DFT results

r2SCAN meta-GGA gives BaPdRhO6 (space group P312) a largest sphere-integrated spin magnetic moment of 1.06 μB. r2SCAN+U predicts that SrVF5 (space group P2_1/c) has a largest sphere-integrated spin magnetic moment of 1.51 μB and a ΔE (lowest non-altermagnetic order minus lowest altermagnetic order) of 0.0 meV per magnetic atom. r2SCAN meta-GGA predicts that EuHg (space group Pm-3m) has a largest sphere-integrated spin magnetic moment of 6.94 μB. r2SCAN+rVV10 predicts that V2PTe2 (space group R-3m) has a largest sphere-integrated spin magnetic moment of 1.34 μB. r2SCAN meta-GGA predicts that Rb2KCrH6 (space group Fm-3m) has a largest sphere-integrated spin magnetic moment of 2.17 μB. r2SCAN+U+rVV10 gives Tl4CrBr6 (space group P4/mnc) a largest sphere-integrated spin magnetic moment of 3.57 μB, a mean spin splitting ⟨ΔE_s⟩ of the filled bands (topmost 1 eV) of 0.001 eV, an average spin splitting in the lowest 1 eV of unoccupied states of 0.001 eV and a ΔE (lowest non-altermagnetic order minus lowest altermagnetic order) of -0.5 meV per magnetic atom. r2SCAN meta-GGA predicts that V2CrGa (space group P4/mmm) has a largest sphere-integrated spin magnetic moment of 1.54 μB. r2SCAN meta-GGA predicts that Cu2Cr3SnS8 (space group R-3m) has a largest sphere-integrated spin magnetic moment of 2.73 μB. r2SCAN meta-GGA gives Fe3Ir5 (space group Cmmm) a largest sphere-integrated spin magnetic moment of 3.24 μB. r2SCAN meta-GGA predicts that CaLaY (space group P4/nmm) has a largest sphere-integrated spin magnetic moment of 0.59 μB. r2SCAN meta-GGA predicts that Ti4Fe (space group I4/mmm) has a largest sphere-integrated spin magnetic moment of 0.38 μB. r2SCAN meta-GGA predicts that Ti5RhSb2 (space group I4/mcm) has a largest sphere-integrated spin magnetic moment of 0.48 μB.